Formula	Symmetry	System	Method	Result
Sc₇NiCl₁₂(11-20)	R-3, rhombohedral	Cl-terminated, with Cl and Cl beneath, from the bulk band edges	HSE06	electron affinity 3.2 eV
Cs₄B₉S₉(1 0 0)	P-1, triclinic	Cs₃S-terminated, with S beneath	r2SCAN	outer atoms move out from slab middle (S) -0.16 Å